DFT results

NiAs-type NbS (space group P63/mmc), +2% uniaxial strain along [1-100], other dimensions held | HISS (remark: without LO-TO splitting) | highest phonon wavenumber at q = 0 (without LO–TO splitting): 386 cm-1
monoclinic MgAuAl4 (space group C2/m) | MACE-MPA-0 (machine-learned potential) (remark: without LO-TO splitting) | highest phonon wavenumber at q = 0 (without LO–TO splitting): 276 cm-1
AgCo4Sn (space group F-43m) | MACE-MPA-0 (machine-learned potential) (remark: without LO-TO splitting) | highest phonon wavenumber at q = 0 (without LO–TO splitting): 267 cm-1
Cu7Si (space group Fm-3m), +1% uniaxial strain along [110] | PET-OMAD-S (machine-learned potential) (remark: without LO-TO splitting) | highest phonon wavenumber at q = 0 (without LO–TO splitting): 277 cm-1
trigonal B3As2Bi (space group P3m1) | DFT (PBEsol) (remark: without LO-TO splitting) | highest phonon wavenumber at q = 0 (without LO–TO splitting): 689 cm-1
tetragonal WNi2Al (space group P4/mmm) | MACE-MPA-0 (machine-learned potential) (remark: without LO-TO splitting) | highest phonon wavenumber at q = 0 (without LO–TO splitting): 286 cm-1
EuOH (space group R-3m), -1.5% biaxial strain in the (0001) plane | PET-OMat-S (machine-learned potential) (remark: without LO-TO splitting) | highest phonon wavenumber at q = 0 (without LO–TO splitting): 866 cm-1
MgCd4S2Se3 (space group R3m), -3% uniaxial strain along [0001] | r2SCAN meta-GGA (remark: without LO-TO splitting) | highest phonon wavenumber at q = 0 (without LO–TO splitting): 324 cm-1